Simulation summary

GGA-PBEsol run on Zr₂AuAg [Cmmm] finished: atomic volume = 19 A^3/atom